{"formula": "NiCrMg6O8", "sg": "P4/mmm", "case": "neutral oxygen monovacancy (next to 4 Mg and 2 Ni), 32-atom simulation cell", "xc": "GGA-PBEsol", "density of states within about 0.4 eV of the Fermi level [states/eV per atom]": 0.164, "spin polarisation near the Fermi level [%]": -16.95, "net spin moment of the cell [μB]": 8.386, "largest spin moment on one atom [μB]": 2.893}
{"formula": "TaZr3C2N2", "sg": "R-3m", "case": "(11-20) surface plane, 4.8 Å thick layer", "xc": "r²SCAN", "density of states within about 0.2 eV of the Fermi level [states/eV per atom]": 0.433}
{"formula": "MnLiBO3", "sg": "P-6", "case": "neutral oxygen monovacancy (site 1 of 3), pure-element reservoirs, 36-atom supercell", "xc": "r²SCAN", "remark": "not the ground state", "formation energy [eV]": 6.1}
{"formula": "MoW2VSi8", "sg": "P4/mmm", "case": "neutral antisite tungsten on the vanadium sublattice, pure-element reservoirs, 48-atom supercell", "xc": "MACE-MPA-0 (machine-learned potential)", "formation energy [eV]": 0.3}
{"formula": "RhCo5Ni2", "sg": "Pmmn", "case": "(100) surface, 4.0 Å film", "xc": "HSE", "remark": "doubtful: the cells may be in different spin or electronic states, so their differences needn't come from the stated change", "density of states within about 0.2 eV of the Fermi level [states/eV per atom]": 0.280, "spin polarisation near the Fermi level [%]": -25.79, "largest spin moment on one atom [μB]": 2.175}
{"formula": "Hf2MgO5", "sg": "Cmcm", "xc": "HSE06@PBE", "calculated smallest direct gap [eV]": 6.550}
{"formula": "Ba2Pt5Si", "sg": "I4mm", "case": "Ga substituting for Si, 1 in 4", "xc": "SOGGA", "density of states within about 0.4 eV of the Fermi level [states/eV per atom]": 0.393}
{"formula": "TaYBa2O6", "sg": "I4/m", "case": "(100) surface plane, 5.9 Å thick layer", "xc": "HSE", "mean distance to the nearest neighbour [Å]": 2.068, "distance between the film's outermost nuclei [Å]": 4.955, "shortest distance between two atoms [Å]": 1.836}